Calculated properties

| crystal | symmetry | system | observed | method | result |
|---|---|---|---|---|---|
| rock-salt indium(III) nitride | - | - | bulk modulus 163 GPa (rock-salt, high-pressure phase, zero-pressure value, energy-dispersive XRD) | PBE | bulk modulus 159 GPa |
| hafnium silicon selenide | P4/nmm | biaxially strained by +2% in the (001) plane | - | r²SCAN | mean in-plane stress, positive in tension 4.221 GPa |
| YSc$_{2}$InN$_{4}$ | I-4m2 | biaxially strained by +1.5% in the (001) plane | - | optB88-vdW | energy relative to the unstrained cell 5.800 meV/atom; mean in-plane stress, positive in tension 4.673 GPa |
| MnAu | Pm-3m | at the lattice parameters of MnZn | unstrained MnAu (phase not stated): ordered moment 4.6 μB (for Mn, neutron diffraction) | LDA | largest spin moment on one atom 3.091 μB |
| Al$_{2}$InGaO$_{6}$ | R3 | -0.8% axial strain in the [11-20] direction | - | PBEsol | volume 10 Å³/atom |
| CoNi$_{3}$Sn$_{4}$ | P2/m | - | - | PBEsol | density of states within about 0.2 eV of the Fermi level 0.561 states/eV per atom |
| spinel cadmium chromium selenide | - | - | optical gap 1.35 eV (spinel, 190 K, optical absorption edge) | HSE06 | calculated band gap 1.2 eV |
| Ag$_{2}$In$_{2}$SeTe$_{3}$ | C2 | - | - | PBEsol | shortest distance from Te to its first shell of neighbours 2.733 Å; longest distance from Te to its first shell of neighbours 2.805 Å |
| zinc-blende indium(III) arsenide | - | biaxially strained by -3% in the (001) plane | unstrained InAs (zinc blende, F-43m): band gap 0.36 eV | HSE06 | calculated band gap 0.5 eV |
| titanium orthosilicate | Imm2 | at a pressure of 7.5 GPa | - | r²SCAN | electron effective mass 2.88 m_e |
| CrW$_{3}$C$_{2}$N$_{2}$ | Fmm2 | - | - | LDA | density of states within about 0.2 eV of the Fermi level 0.378 states/eV per atom |
| WReO$_{6}$ | P4/mmm | - | - | revPBE | density of states within about 0.2 eV of the Fermi level 0.171 states/eV per atom; shear modulus (Hill average) 125.4 GPa; Young's modulus (Hill average) 320.3 GPa; Poisson's ratio (Hill average) 0.277; longitudinal speed of sound in a polycrystal 7.627 km/s; transverse speed of sound in a polycrystal 4.238 km/s |